Simulation summary

crystal  case  functional  remark  result
Bi-doped 3C-SiC (F-43m, 7.6×10²⁰ cm⁻³, 1.56% of Si sites substituted)  without spin-orbit coupling, periodic arrangement of neutral dopant atoms, undoped bulk r2SCAN cell dimensions  r2SCAN  not checked against measurements  number of conduction electrons per impurity atom 1
Si3Ge (P-4m2) doped with antimony to 3.8×10²⁰ cm⁻³ (3.12% of the germanium sites)  atomically ordered alloy, neutral dopants on a regular lattice, r2SCAN cell of the dopant-free crystal, SOC off  HSE06 on r2SCAN geometries  not checked against measurements  number of conduction electrons per impurity atom 1; calculated host Eg without dopants 0.905 eV
Ti-doped InGaZnO4 (R3m, 25% of Ga sites substituted, 3.1×10²¹ cm⁻³)  non-SOC calculation, crystal with distinct Ga and Zn layers, ordered array of charge-neutral dopants, undoped lattice constants from r2SCAN  TASK on r2SCAN geometries  not checked against measurements; one dopant per cell can't show mixed charge states; dopant states pin the Fermi level, so the carrier count is an estimate  number of conduction electrons per impurity atom 0.39
Si (Fd-3m) with As on 1.56% of the Si sites (7.7×10²⁰ cm⁻³)  periodic array of neutral dopants, at the undoped r2SCAN lattice, no spin-orbit coupling  r2SCAN  not checked against measurements  number of conduction electrons per impurity atom 1
Ge-doped InGaZnO4 (R3m, 11.1% of Ga sites substituted, 1.4×10²¹ cm⁻³)  non-SOC calculation, crystal with distinct Ga and Zn layers, ordered array of charge-neutral dopants, undoped lattice constants from r2SCAN  TASK on r2SCAN geometries  not checked against measurements  number of conduction electrons per impurity atom 1
Si3Ge (P-4m2) doped with arsenic to 7.5×10²⁰ cm⁻³ (6.25% of the germanium sites)  atomically ordered alloy, neutral dopants on a regular lattice, r2SCAN cell of the dopant-free crystal, SOC off  HSE06 on r2SCAN geometries  not checked against measurements  number of conduction electrons per impurity atom 1; calculated host Eg without dopants 0.908 eV
ZnO:Al (P63mc, [Al] = 1.2×10²¹ cm⁻³, 2.78% of Zn sites)  without spin-orbit coupling, periodic arrangement of neutral dopant atoms, undoped bulk r2SCAN cell dimensions  TASK on r2SCAN geometries  not checked against measurements  number of conduction electrons per impurity atom 1
Zr-doped InGaZnO4 (R3m, 11.1% of Ga sites substituted, 1.4×10²¹ cm⁻³)  non-SOC calculation, crystal with distinct Ga and Zn layers, ordered array of charge-neutral dopants, undoped lattice constants from r2SCAN  r2SCAN  not checked against measurements  number of conduction electrons per impurity atom 1